{"compound": "InGa₂Sb₃", "space_group": "No. 5", "method": "BEEF-vdW", "electronic density of states near the Fermi level (within about 0.4 eV) [states/eV per atom]": 0.388}
{"compound": "AuCuNi₃Sn₂", "space_group": "No. 1", "method": "r²SCAN+SOC", "electronic density of states near the Fermi level (within about 0.4 eV) [states/eV per atom]": 0.637}